crystal  space group  theory  calculated direct–fundamental quasiparticle gap difference (G₀W₀, electron–hole interaction neglected) [eV]
Rb<sub>3</sub>K(BF<sub>4</sub>)<sub>4</sub>  No. 6  G0W0 from r2SCAN  0.00